indium gallium aluminum arsenide InGa4AlAs6 (space group P3m1, #156) | GFN1-xTB (tight binding) (remark: without LO-TO splitting) | highest optical phonon frequency at Γ 337 cm⁻¹
Mg6SSe5 (space group R3, #146) | r²SCAN | average volume per atom 25.7 Å³ per atom